DFT-HSE06 gives Nb<sub>4</sub>Se<sub>10</sub>W (Cm, monoclinic) a density of states within about 0.4 eV of the Fermi level of 0.508 states/eV per atom.

HISS gives a neutral missing hafnium atom (VHf) (site 4 of 4) in CHf<sub>4</sub>N<sub>4</sub>Nb (R3m, rhombohedral) (30-atom simulation cell) a density of states within about 0.4 eV of the Fermi level of 0.217 states/eV per atom.

r2SCAN+SOC gives barium-site rubidium (RbBa) (12-fold site) in AuBa<sub>2</sub>Ca (R3m, rhombohedral) (12.5% Rb-doped) a density of states within about 0.4 eV of the Fermi level of 1.019 states/eV per atom.

DFT-HSE06 predicts that carbon-site boron (BC) in AuC<sub>2</sub>Hf<sub>4</sub>S (P-6m2, hexagonal) (1-in-8 replacement) has a density of states within about 0.4 eV of the Fermi level of 0.375 states/eV per atom.